Computed values

According to self-consistent phonons (a learned potential corrected by r2SCAN, on DFT's structure as the potential relaxed it when warm), rhombohedral perovskite lanthanum gallate (temperature: 800) has a static ω_min in the supercell (SCPH, r2SCAN-corrected ML potential, T = 800 K) of 58 1/cm, a static-limit frequency of the lowest-lying mode that doubles the unit cell, from SCPH at 800 K with a machine-learned potential corrected to the r2SCAN level of 62 1/cm, a static frequency of the lowest Γ-point optical phonon at 800 K from SCPH with an r2SCAN-corrected potential of 58 1/cm, an anharmonicity score σ^A with quantum zero-point fluctuations at 800 K from SCPH using an r2SCAN-corrected machine-learned potential of 0.34, a volume at 800 K from SCPH with an r2SCAN-corrected machine-learned potential of 12.10 Å3/atom and a vibrational contribution to the free energy at 800 K by SCPH with an interatomic potential corrected to the r2SCAN level of -150.3 meV atom⁻¹.